isolated neutral Cl–Ar atom pair, μ < 0 if Ar is δ−, lowest-energy electronic solution found; scalar-relativistic r²SCAN; permanent dipole moment (PDM) at R = 1 Å 0.24 D; permanent dipole moment (PDM) at R = 1.1 Å 0.36 D; permanent dipole moment (PDM) at R = 1.2 Å 0.34 D; permanent dipole moment (PDM) at R = 1.3 Å 0.22 D; permanent dipole moment (PDM) at R = 1.4 Å -0.49 D; permanent dipole moment (PDM) at R = 1.5 Å 0.32 D
isolated neutral Sb–Os atom pair, μ < 0 if Os is δ−, lowest-energy electronic solution found; scalar-relativistic r²SCAN; permanent dipole moment (PDM) at R = 0.9 Å -2.05 D; permanent dipole moment (PDM) at R = 1 Å -1.39 D; permanent dipole moment (PDM) at R = 1.1 Å -0.96 D; permanent dipole moment (PDM) at R = 1.2 Å -0.71 D; permanent dipole moment (PDM) at R = 1.3 Å -1.93 D; permanent dipole moment (PDM) at R = 1.4 Å -1.51 D
gaseous Ga(NHtBu)3; PBE0-D3(BJ); molecular dipole 0.85 D; highest occupied molecular orbital (HOMO) energy -6.16 eV; computed HOMO-LUMO energy gap 5.77 eV; zero-point energy (ZPE) 1086.3 kJ/mol; standard molar entropy at 298 K 640 J/(mol K); harmonic frequency of the strongest IR band 1259 cm^-1
isolated neutral W–Pb atom pair, μ < 0 if Pb is δ−, lowest-energy electronic solution found; scalar-relativistic r²SCAN; permanent dipole moment (PDM) at R = 0.45 Å 0.50 D; permanent dipole moment (PDM) at R = 0.5 Å -2.61 D; permanent dipole moment (PDM) at R = 0.6 Å -5.80 D; permanent dipole moment (PDM) at R = 0.7 Å -5.63 D; permanent dipole moment (PDM) at R = 0.8 Å -4.96 D; permanent dipole moment (PDM) at R = 0.9 Å -4.96 D
gaseous TiF2(OH)2, name: difluorodihydroxotitanium; ωB97M-V without VV10//ωB97X-D3(BJ); μ_tot 3.20 D
gaseous Mo(C2H5)F4; ωB97X-D3(BJ); μ_tot 2.55 D
gaseous [V(NHMe)4]2; PBE0-D3(BJ) (remark: a ground state's spin is unsure); molecular dipole 0.17 D; highest occupied molecular orbital (HOMO) energy -5.55 eV; computed HOMO-LUMO energy gap 4.50 eV; zero-point energy (ZPE) 1144.7 kJ/mol; standard molar entropy at 298 K 763 J/(mol K); harmonic frequency of the strongest IR band 2990 cm^-1
isolated neutral Au–Tl atom pair, μ < 0 if Tl is δ−, lowest-energy electronic solution found; scalar-relativistic r²SCAN; permanent dipole moment (PDM) at R = 0.45 Å -0.25 D; permanent dipole moment (PDM) at R = 0.5 Å 0.54 D; permanent dipole moment (PDM) at R = 0.6 Å 1.05 D; permanent dipole moment (PDM) at R = 0.7 Å 1.03 D; permanent dipole moment (PDM) at R = 0.8 Å 1.02 D; permanent dipole moment (PDM) at R = 0.9 Å 0.89 D